Computed values

Formula & System & Method & Interatomic distance d_C–Ga from the defect C, averaged over 2 adjacent Ga atoms [Å] \\
\hline
β-gallium oxide & carbon substituting for oxygen next to hafnium substituting for gallium (CO–HfGa), q = -1, 6-coordinate Ga and 4-coordinate O sites, point group C1 & HSE06 at r2SCAN's lattice & 1.889 \\